DFT results

Formula, Symmetry, System, Method, Remark, E_surf [J/m^2]
MgZnS2, P3m1, "(11-20) surface, 7.8 Å film", mBEEF, doubtful: it includes the strain energy of another functional's geometry, 0.49
C2 In1 Nb4 Se1, No. 187, "(11-20)-oriented surface, film 8.1 angstroms in thickness", r2SCAN meta-GGA, -, 2.04
Hf6 Pt1 Te2, No. 189, "(10-10)-oriented surface, film 13.2 angstroms in thickness", PET-OMat-S (machine-learned potential), -, 0.98
Ba1 O5 Sr4, No. 12, "(010)-oriented surface, film 5.5 angstroms in thickness", DFT (PBEsol), -, 1.29
Ge2 Ni3, No. 166, "(10-11)-oriented surface, film 8.3 angstroms in thickness", r2SCAN+rVV10, -, 1.75
Ru6 V5 Zn1, No. 65, "(010)-oriented surface, film 12.6 angstroms in thickness", HISS, doubtful: it includes the strain energy of another functional's geometry, 3.05
bismuth tetroxide, No. 15, "(001)-oriented surface, film 14.6 angstroms in thickness", r2SCAN meta-GGA, -, 1.28
Nb1 Ta2, No. 164, "(10-10)-oriented surface, film 8.0 angstroms in thickness", LDA (VWN), doubtful: it includes the strain energy of another functional's geometry, 2.99